DFT results

wurtzite GaN co-doped with Ca (8.33% of cation sites) and Si (8.33% of cation sites), (0001) thin film under 0% biaxial strain, one quasirandom Ga<sub>40</sub>Ca<sub>4</sub>Si<sub>4</sub>N<sub>48</sub> supercell
functional: PBEsol
remark: the same calculation in r2SCAN+rVV10 missed its lab check
optical permittivity perpendicular to c: 5.85
optical permittivity along c: 6.04

wurtzite ZnO with Cd on 8.33% of the cation sites, (0001) film at -2% biaxial strain, one quasi-random Zn44Cd4O48 cell
functional: LDA
remark: the same calculation in r2SCAN+rVV10 missed its lab check
optical permittivity perpendicular to c: 5.45
optical permittivity along c: 5.57